1. CaHg in Cmmm, no. 65, Ga substitutional on Hg (Ga_Hg), +1% (110) epitaxial strain, dopant fraction 1/16: DFT-PBEsol lattice parameter a 5.213 angstrom, b 5.312 angstrom, lattice parameter c 3.756 angstrom, average of the 8 shortest interatomic distances from the doping site 3.211 angstrom, relative change in volume per atom -0.278 %
2. GeSi2O6 in C2, no. 5: DFT-PBE lattice parameter a 8.807 angstrom, b 5.005 angstrom, lattice parameter c 5.576 angstrom, angle between the a and c axes of the conventional cell 90.69 degrees
3. TaSiC2 in P63mc, no. 186, Bi substitutional on Si (Bi_Si), 1 of 8 replaced: DFT-PBEsol lattice parameter a 3.225 angstrom, lattice parameter c 11.23 angstrom, average of the 4 shortest interatomic distances from the doping site 2.299 angstrom, relative change in volume per atom 3.951 %
4. MgZnSnSe4 in I-4, no. 82, Na substitutional on Mg (Na_Mg), 1 of 5 replaced: DFT-PBEsol lattice parameter a 5.838 angstrom, lattice parameter c 10.98 angstrom, average of the 4 shortest interatomic distances from the doping site 2.779 angstrom, relative change in volume per atom 1.069 %
5. NbSnS4 in P2/m: PBE+D3(BJ) lattice parameter a 5.590 angstrom, b 3.507 angstrom, lattice parameter c 6.442 angstrom, density 4.468 g/cm3, nearest-neighbor distance averaged over all atoms 2.491 angstrom, angle between the a and c axes of the conventional cell 90.66 degrees
6. tetragonal γ-LiAlO2, Cd substitutional on Li (Cd_Li), 12.5% Cd-doped: DFT-PBEsol lattice parameter a 5.252 angstrom, lattice parameter c 6.396 angstrom, average of the 4 shortest interatomic distances from the doping site 2.294 angstrom, relative change in volume per atom 5.200 %
7. orthorhombic FeS2, As substitutional on S (As_S), 1 of 16 replaced: DFT (LDA) lattice parameter a 4.395 angstrom, b 5.338 angstrom, lattice parameter c 3.316 angstrom, average of the 4 shortest interatomic distances from the doping site 2.285 angstrom, relative change in volume per atom 1.315 %
8. CsCl, thin film exposing the (110) face, ~8 Å thick: DFT (LDA) lattice parameter a 3.964 angstrom, b 5.606 angstrom, nearest-neighbor distance averaged over all atoms 3.414 angstrom, thickness excluding van der Waals radii 5.566 angstrom
9. ordered Hf0.25Ti0.75N in C2/m, no. 12: DFT-PBEsol lattice parameter a 10.03 angstrom, b 3.035 angstrom, lattice parameter c 5.270 angstrom
10. CoNiGeSi in Pmc21, no. 26: DFT-PBE lattice parameter a 3.272 angstrom, b 5.901 angstrom, lattice parameter c 5.287 angstrom, density 7.104 g/cm3, nearest-neighbor distance averaged over all atoms 2.309 angstrom, shortest interatomic distance 2.293 angstrom
11. KLaZr2O6 in P4/mmm, no. 123: DFT-PBE lattice parameter a 4.139 angstrom, lattice parameter c 8.372 angstrom, density 5.284 g/cm3, nearest-neighbor distance averaged over all atoms 2.238 angstrom, avg. distance from Zr to its 6 NNs 2.092 angstrom
12. ordered Cd0.5Hg0.5Te in R3m, no. 160: DFT-PBE lattice parameter a 4.698 angstrom, lattice parameter c 22.96 angstrom
13. defect chalcopyrite CdIn2Se4 in I-4: DFT-PBEsol lattice parameter a 5.848 angstrom, lattice parameter c 11.55 angstrom, density 5.534 g/cm3, nearest-neighbor distance averaged over all atoms 2.610 angstrom, avg. distance from In to its 4 NNs 2.606 angstrom; vs measured: a = 5.81 Å (β, 300 K), density 5.54 g/cm³ (β)
14. Ge in P63/mmc, no. 194, Ag substitutional (Ag_Ge) (site 1 of 2), 1 of 36 replaced: DFT-PBEsol (remark: doubtful: the cells may differ in a second way, such as a distortion that only some of them made, so their differences needn't come from the stated change) lattice parameter a 2.966 angstrom, lattice parameter c 9.689 angstrom, average of the 12 shortest interatomic distances from the doping site 3.004 angstrom, relative change in volume per atom -0.085 %
15. Mg4Ta2Se9 in P-3c1, no. 165: DFT-PBEsol lattice parameter a 6.611 angstrom, lattice parameter c 18.04 angstrom
16. inverse perovskite Ca3PbO, Mn substitutional on Pb (Mn_Pb), 1 of 8 replaced: DFT (r2SCAN) lattice parameter a 4.852 angstrom, average of the 12 shortest interatomic distances from the doping site 3.444 angstrom, relative change in volume per atom 0.364 %